Calculated properties

compound & space group & system & theory & remark & result \\
\hline
MgRu$_{2}$O$_{6}$ & P4$_{2}$/mnm & Li$_{\mathrm{i}}$ & r2SCAN & may include the filling of a band & interstitial lithium binding energy 2.66 eV; insertion voltage V$_{ins}$ (one Li atom added) 2.66 V \\
Ti$_{3}$SnO$_{8}$ & P2/m & Li$_{\mathrm{i}}$ & r2SCAN & may include the filling of a band & interstitial lithium binding energy 1.26 eV; insertion voltage V$_{ins}$ (one Li atom added) 1.26 V \\
PtAs & P-3m1 & interstitial Li & r2SCAN & - & interstitial lithium binding energy 1.30 eV; insertion voltage V$_{ins}$ (one Li atom added) 1.30 V; change in cell volume induced by one extra lithium atom 4.8 Å³; change in total magnetic moment of the cell on adding one Li atom 0.00 μB \\
HfZr$_{5}$N$_{4}$ & C2/m & Li$_{\mathrm{i}}$ & r2SCAN & - & interstitial lithium binding energy -2.82 eV; insertion voltage V$_{ins}$ (one Li atom added) -2.82 V; change in cell volume induced by one extra lithium atom 10.2 Å³; change in total magnetic moment of the cell on adding one Li atom 0.00 μB \\
monoclinic Pt$_{3}$Si & - & Li$_{\mathrm{i}}$ & r2SCAN & with the framework broken & interstitial lithium binding energy -0.92 eV \\
AlTaO4 & C2/m & interstitial Li & r2SCAN & may include the filling of a band & interstitial lithium binding energy -0.07 eV; insertion voltage V$_{ins}$ (one Li atom added) -0.07 V \\